{"compound": "freestanding HfO2 membrane with (010) faces and 2 cation layers, derived from the polar oIII polymorph (Pca2_1)", "system": "polarization along c, H2O adsorbed on both sides, 2 per side per 26 Å² surface cell", "method": "r²SCAN+rVV10", "remark": "not checked against measurements; sensitive to the arrangement of H; the k-mesh can miss a band edge", "average bulk-based EA of the two surfaces [eV]": 2.03}